harmonic transition-state theory on optB88-vdW//rev-vdW-DF2 predicts that the splitting of adsorbed (CH3)3CN into adsorbed CH3C(CH2)(CH3)N and one hydrogen adatom on the silicon-terminated (10-11) plane of hexagonal MoSi2 (remark: the same calculation in rev-vdW-DF2 missed its lab check on barriers; the surface itself rearranges) has a log10 of the rate constant of the forward reaction in s⁻¹ at 200 °C of -5.4, a log10 of the rate constant of the forward reaction in s⁻¹ at 300 °C of -2.3, a log10 of the rate constant of the forward reaction in s⁻¹ at 400 °C of -0.1 and a log10 of the backward rate constant in site⁻¹ s⁻¹ at 300 °C and unit coverages of -0.4.

harmonic transition-state theory on RPBE//rev-vdW-DF2 predicts that Ru–acac bond cleavage in Ru(acac)2 adsorbed on Ru(10-11) yielding surface-bound Ru(acac) and acac fragments (acac: acetylacetonate) (remark: no saddle, and the path may rise further) has a log10 of the rate constant of the forward reaction in s⁻¹ at 200 °C of 5.8, a log10 of the rate constant of the forward reaction in s⁻¹ at 300 °C of 7.2 and a log10 of the rate constant of the forward reaction in s⁻¹ at 400 °C of 8.3.

harmonic transition-state theory on r2SCAN+rVV10//rev-vdW-DF2 predicts that the reaction Al(acac)(CH3)* → Al(CH3)* + acac* on Rh(211) (acac: acetylacetonate) (remark: the same calculation in rev-vdW-DF2 missed its lab check on barriers; DFT didn't follow the whole path; the slab's lower magnetic state isn't used) has a log10 of the rate constant of the forward reaction in s⁻¹ at 200 °C of -0.5, a log10 of the rate constant of the forward reaction in s⁻¹ at 300 °C of 2.1, a log10 of the rate constant of the forward reaction in s⁻¹ at 400 °C of 3.9 and a log10 of the backward rate constant in site⁻¹ s⁻¹ at 300 °C and unit coverages of 4.8.

harmonic transition-state theory on RPBE//rev-vdW-DF2 gives the BO(a) → B(a) + O(a) dissociation step on the Mo(110) facet a log10 of the rate constant of the forward reaction in s⁻¹ at 200 °C of 1.3, a log10 of the rate constant of the forward reaction in s⁻¹ at 300 °C of 3.3, a log10 of the rate constant of the forward reaction in s⁻¹ at 400 °C of 4.7 and a log10 of the backward rate constant in site⁻¹ s⁻¹ at 300 °C and unit coverages of 1.7.

harmonic transition-state theory on RPBE//rev-vdW-DF2 predicts that the reaction SiCl3CH3* → SiCl2CH3* + Cl* on Si-terminated TaSi2(10-12) (remark: the reactant is unbound in this method, so this means little) has a log10 of the rate constant of the forward reaction in s⁻¹ at 200 °C of 2.6, a log10 of the rate constant of the forward reaction in s⁻¹ at 300 °C of 4.3 and a log10 of the rate constant of the forward reaction in s⁻¹ at 400 °C of 5.4.

harmonic transition-state theory on rev-vdW-DF2 predicts that dissociation of adsorbed CH3CH(CH3)NCCH2 into CH3C(CH3)NCCH2* and H* on Si-terminated CoSi2(111) (remark: this method missed its lab check on barriers) has a log10 of the rate constant of the forward reaction in s⁻¹ at 200 °C of 2.0, a log10 of the rate constant of the forward reaction in s⁻¹ at 300 °C of 3.9, a log10 of the rate constant of the forward reaction in s⁻¹ at 400 °C of 5.3, a log10 of the backward rate constant in site⁻¹ s⁻¹ at 300 °C and unit coverages of 7.1 and a log10 of the reaction probability per gas-surface collision at 300 °C of 0.0.

harmonic transition-state theory on r2SCAN+rVV10//rev-vdW-DF2 predicts that the reaction Co(CH3CH(CH2)NC(CH3)NCH(CH3)CH3)(iPr-amd)* → Co(iPr-amd)* + CH3CH(CH2)NC(CH3)NCH(CH3)CH3* on Al/Co-terminated CoAl(110) (iPr-amd: N,N'-diisopropylacetamidinate) (remark: the same calculation in rev-vdW-DF2 missed its lab check on barriers; the energy of spin polarization is rev-vdW-DF2's; the program warned about an electronic state; the slab's lower magnetic state isn't used) has a log10 of the rate constant of the forward reaction in s⁻¹ at 200 °C of 4.9, a log10 of the rate constant of the forward reaction in s⁻¹ at 300 °C of 6.2, a log10 of the rate constant of the forward reaction in s⁻¹ at 400 °C of 7.1 and a log10 of the backward rate constant in site⁻¹ s⁻¹ at 300 °C and unit coverages of -5.0.

harmonic transition-state theory on optB88-vdW//rev-vdW-DF2 predicts that the fragmentation of surface-bound CCCCC into surface-bound CCCC and a carbon adatom on the silicon-terminated (011) face of MnP-type RhSi (axes chosen so that b < a < c) (remark: the same calculation in rev-vdW-DF2 missed its lab check on barriers) has a log10 of the rate constant of the forward reaction in s⁻¹ at 200 °C of -6.0, a log10 of the rate constant of the forward reaction in s⁻¹ at 300 °C of -2.6, a log10 of the rate constant of the forward reaction in s⁻¹ at 400 °C of -0.2 and a log10 of the backward rate constant in site⁻¹ s⁻¹ at 300 °C and unit coverages of 3.6.

harmonic transition-state theory on rev-vdW-DF2 gives the dissociation of adsorbed CH2OH into adsorbed HCHO and adsorbed H on the Si-terminated (021) surface of C49-TiSi2 (indexed with a < c < b) (remark: this method missed its lab check on barriers) a log10 of the rate constant of the forward reaction in s⁻¹ at 200 °C of 7.6, a log10 of the rate constant of the forward reaction in s⁻¹ at 300 °C of 8.5 and a log10 of the rate constant of the forward reaction in s⁻¹ at 400 °C of 9.2.

harmonic transition-state theory on optB88-vdW//rev-vdW-DF2 gives the reaction Ni(dmap)* → Ni* + dmap* on Ni/Si-terminated NiSi(111) (dmap: 1-dimethylamino-2-propoxide) (remark: the same calculation in rev-vdW-DF2 missed its lab check on barriers) a log10 of the rate constant of the forward reaction in s⁻¹ at 200 °C of 1.9, a log10 of the rate constant of the forward reaction in s⁻¹ at 300 °C of 3.9, a log10 of the rate constant of the forward reaction in s⁻¹ at 400 °C of 5.3 and a log10 of the backward rate constant in site⁻¹ s⁻¹ at 300 °C and unit coverages of 6.9.

harmonic transition-state theory on rev-vdW-DF2 predicts that CH3CN* → CH2CN* + H* on Co(0001) (remark: this method missed its lab check on barriers) has a log10 of the rate constant of the forward reaction in s⁻¹ at 200 °C of 5.1, a log10 of the rate constant of the forward reaction in s⁻¹ at 300 °C of 6.4, a log10 of the rate constant of the forward reaction in s⁻¹ at 400 °C of 7.4, a log10 of the backward rate constant in site⁻¹ s⁻¹ at 300 °C and unit coverages of 8.6 and a log10 of the reaction probability per gas-surface collision at 300 °C of 0.0.

harmonic transition-state theory on RPBE//rev-vdW-DF2 predicts that dissociation of adsorbed MoCl5 into MoCl4* and Cl* on Si-terminated Mo5Si3(110) (remark: it probably has a faster way to split) has a log10 of the rate constant of the forward reaction in s⁻¹ at 200 °C of 12.1, a log10 of the rate constant of the forward reaction in s⁻¹ at 300 °C of 12.2, a log10 of the rate constant of the forward reaction in s⁻¹ at 400 °C of 12.3 and a log10 of the reaction probability per gas-surface collision at 300 °C of 0.0.

harmonic transition-state theory on RPBE//rev-vdW-DF2 predicts that the reaction CH3CH* → CH3C* + H* on Si-terminated ZrSi2(021) (axes c < a < b) has a log10 of the rate constant of the forward reaction in s⁻¹ at 200 °C of 5.1, a log10 of the rate constant of the forward reaction in s⁻¹ at 300 °C of 6.5, a log10 of the rate constant of the forward reaction in s⁻¹ at 400 °C of 7.4 and a log10 of the backward rate constant in site⁻¹ s⁻¹ at 300 °C and unit coverages of 3.5.

harmonic transition-state theory on r2SCAN+rVV10//rev-vdW-DF2 predicts that CH3C(CH3)OH* → CH3C(CH3)O* + H* on Ni(111) (remark: the same calculation in rev-vdW-DF2 missed its lab check on barriers) has a log10 of the rate constant of the forward reaction in s⁻¹ at 200 °C of 6.7, a log10 of the rate constant of the forward reaction in s⁻¹ at 300 °C of 7.8, a log10 of the rate constant of the forward reaction in s⁻¹ at 400 °C of 8.6 and a log10 of the backward rate constant in site⁻¹ s⁻¹ at 300 °C and unit coverages of 0.8.

harmonic transition-state theory on optB88-vdW//rev-vdW-DF2 gives the reaction RhCl(CO)2* → Rh(CO)2* + Cl* on Al/Rh-terminated RhAl(110) (remark: the same calculation in rev-vdW-DF2 missed its lab check on barriers; it probably has a faster way to split; no saddle was found on the path) a log10 of the rate constant of the forward reaction in s⁻¹ at 200 °C of 12.1, a log10 of the rate constant of the forward reaction in s⁻¹ at 300 °C of 12.4, a log10 of the rate constant of the forward reaction in s⁻¹ at 400 °C of 12.7, a log10 of the backward rate constant in site⁻¹ s⁻¹ at 300 °C and unit coverages of 5.6 and a log10 of the reaction probability per gas-surface collision at 300 °C of 0.0.

harmonic transition-state theory on RPBE//rev-vdW-DF2 gives the surface reaction Mo(NH3)(CO)2(ads) → Mo(NH3)(CO)(ads) + CO(ads) on Mo/N-terminated β-Mo2N(001) (remark: the surface itself rearranges; no saddle, as the path falls straight to the products) a log10 of the rate constant of the forward reaction in s⁻¹ at 200 °C of 3.6, a log10 of the rate constant of the forward reaction in s⁻¹ at 300 °C of 5.4 and a log10 of the rate constant of the forward reaction in s⁻¹ at 400 °C of 6.6.

harmonic transition-state theory on rev-vdW-DF2 predicts that the surface step cyclo[CH2CH2CH2CH2CHCH]* → cyclo[CH2CH2CH2CHCHCH]* + H* on the Ru/Si-terminated CsCl-type RuSi(110) surface (remark: this method missed its lab check on barriers) has a log10 of the rate constant of the forward reaction in s⁻¹ at 200 °C of 5.0, a log10 of the rate constant of the forward reaction in s⁻¹ at 300 °C of 6.3, a log10 of the rate constant of the forward reaction in s⁻¹ at 400 °C of 7.3, a log10 of the backward rate constant in site⁻¹ s⁻¹ at 300 °C and unit coverages of 8.0 and a log10 of the reaction probability per gas-surface collision at 300 °C of -3.1.

harmonic transition-state theory on rev-vdW-DF2 gives CH3CHCHC* → CH2CHCHC* + H* on Ir(211) (remark: this method missed its lab check on barriers) a log10 of the rate constant of the forward reaction in s⁻¹ at 200 °C of 7.7, a log10 of the rate constant of the forward reaction in s⁻¹ at 300 °C of 8.5, a log10 of the rate constant of the forward reaction in s⁻¹ at 400 °C of 9.1 and a log10 of the backward rate constant in site⁻¹ s⁻¹ at 300 °C and unit coverages of 2.5.

harmonic transition-state theory on r2SCAN+rVV10//rev-vdW-DF2 gives the reaction Al(N(CH3)2)2F* → Al(N(CH3)2)F* + N(CH3)2* on Al-terminated Al3Ti(110) (remark: the same calculation in rev-vdW-DF2 missed its lab check on barriers) a log10 of the rate constant of the forward reaction in s⁻¹ at 200 °C of 3.1, a log10 of the rate constant of the forward reaction in s⁻¹ at 300 °C of 4.9, a log10 of the rate constant of the forward reaction in s⁻¹ at 400 °C of 6.2, a log10 of the backward rate constant in site⁻¹ s⁻¹ at 300 °C and unit coverages of 5.6 and a log10 of the reaction probability per gas-surface collision at 300 °C of 0.0.

harmonic transition-state theory on optB88-vdW//rev-vdW-DF2 predicts that CH2C_ad → CHC_ad + H_ad on PtSi (011) (Si-terminated, axes b < a < c) (remark: the same calculation in rev-vdW-DF2 missed its lab check on barriers; the surface itself rearranges) has a log10 of the rate constant of the forward reaction in s⁻¹ at 200 °C of 5.7, a log10 of the rate constant of the forward reaction in s⁻¹ at 300 °C of 7.1 and a log10 of the rate constant of the forward reaction in s⁻¹ at 400 °C of 8.0.

harmonic transition-state theory on r2SCAN+rVV10//rev-vdW-DF2 predicts that SiF* dissociation to F* and Si* on the Si-terminated (112) surface of tetragonal WSi2 (remark: the same calculation in rev-vdW-DF2 missed its lab check on barriers; the surface itself rearranges) has a log10 of the rate constant of the forward reaction in s⁻¹ at 200 °C of 3.0, a log10 of the rate constant of the forward reaction in s⁻¹ at 300 °C of 4.8, a log10 of the rate constant of the forward reaction in s⁻¹ at 400 °C of 6.0 and a log10 of the backward rate constant in site⁻¹ s⁻¹ at 300 °C and unit coverages of -0.8.

harmonic transition-state theory on rev-vdW-DF2 predicts that the rearrangement of Ti(NH2)Br2* into Ti(HBr)(NH)Br* on the N/Ti termination of TiN(100) (remark: this method missed its lab check on barriers; probably too high; only an estimate, as no saddle converged) has a log10 of the rate constant of the forward reaction in s⁻¹ at 200 °C of -14.6, a log10 of the rate constant of the forward reaction in s⁻¹ at 300 °C of -9.4, a log10 of the rate constant of the forward reaction in s⁻¹ at 400 °C of -5.8 and a decadic logarithm of the backward rate coefficient in s⁻¹ at 300 °C of 9.6.

harmonic transition-state theory on rev-vdW-DF2 predicts that the reaction CH2CH* → C2H2* + H* on W(110) (remark: this method missed its lab check on barriers) has a log10 of the rate constant of the forward reaction in s⁻¹ at 200 °C of 12.1, a log10 of the rate constant of the forward reaction in s⁻¹ at 300 °C of 12.2, a log10 of the rate constant of the forward reaction in s⁻¹ at 400 °C of 12.3 and a log10 of the backward rate constant in site⁻¹ s⁻¹ at 300 °C and unit coverages of 0.3.

harmonic transition-state theory on r2SCAN+rVV10//rev-vdW-DF2 predicts that the reaction RuO2* → RuO* + O* on Al-terminated RuAl(100) precovered with 20.5 O per nm² (supercell area of 1.07 nm²) (remark: the same calculation in rev-vdW-DF2 missed its lab check on clean surfaces' barriers; the surface itself rearranges; the layer rearranges into a higher form than its reference, and a lower one may exist; an adsorbed state may be short-lived; the layer has a lower arrangement that the search missed; may include a further rebuilding of the surface; no saddle, and the path may rise further) has a log10 of the rate constant of the forward reaction in s⁻¹ at 200 °C of -10.3, a log10 of the rate constant of the forward reaction in s⁻¹ at 300 °C of -6.3, a log10 of the rate constant of the forward reaction in s⁻¹ at 400 °C of -3.5 and a log10 of the backward rate constant in site⁻¹ s⁻¹ at 300 °C and unit coverages of -47.8.

harmonic transition-state theory on RPBE//rev-vdW-DF2 predicts that the reaction SiClI3* → SiClI2* + I* on Si-terminated Mo3Si(110) (remark: the barrier may be too low, as DFT didn't follow the whole path) has a log10 of the rate constant of the forward reaction in s⁻¹ at 200 °C of 10.5, a log10 of the rate constant of the forward reaction in s⁻¹ at 300 °C of 10.9, a log10 of the rate constant of the forward reaction in s⁻¹ at 400 °C of 11.1, a log10 of the backward rate constant in site⁻¹ s⁻¹ at 300 °C and unit coverages of 4.6 and a log10 of the reaction probability per gas-surface collision at 300 °C of -0.2.

harmonic transition-state theory on RPBE//rev-vdW-DF2 predicts that dissociation of adsorbed CH3NCH2 into CH2NCH2* and H* on Si-terminated NiSi2(111) has a log10 of the rate constant of the forward reaction in s⁻¹ at 200 °C of 4.0, a log10 of the rate constant of the forward reaction in s⁻¹ at 300 °C of 5.4, a log10 of the rate constant of the forward reaction in s⁻¹ at 400 °C of 6.4, a log10 of the backward rate constant in site⁻¹ s⁻¹ at 300 °C and unit coverages of 9.3 and a log10 of the reaction probability per gas-surface collision at 300 °C of -7.5.

harmonic transition-state theory on RPBE//rev-vdW-DF2 predicts that the reaction CH3N(CH3)CH2C(CH2)O* + O* → CH3N(CH3)CHC(CH2)O* + OH* on the Cu(111) surface has a common logarithm of the rate constant of the forward reaction in s⁻¹ per site, at 200 °C and unit coverages of 8.4, a common logarithm of the rate constant of the forward reaction in s⁻¹ per site, at 300 °C and unit coverages of 9.3, a common logarithm of the rate constant of the forward reaction in s⁻¹ per site, at 400 °C and unit coverages of 9.9 and a log10 of the backward rate constant in site⁻¹ s⁻¹ at 300 °C and unit coverages of 5.1.

harmonic transition-state theory on optB88-vdW//rev-vdW-DF2 predicts that the surface reaction SiClF_ads → SiF_ads + Cl_ads on Ti5Si3(0001), Si/Ti termination (remark: the same calculation in rev-vdW-DF2 missed its lab check on barriers; the program warned about an electronic state; the barrier may be too low, as DFT didn't follow the whole path) has a log10 of the rate constant of the forward reaction in s⁻¹ at 200 °C of 8.3, a log10 of the rate constant of the forward reaction in s⁻¹ at 300 °C of 9.2, a log10 of the rate constant of the forward reaction in s⁻¹ at 400 °C of 9.9 and a log10 of the backward rate constant in site⁻¹ s⁻¹ at 300 °C and unit coverages of 1.7.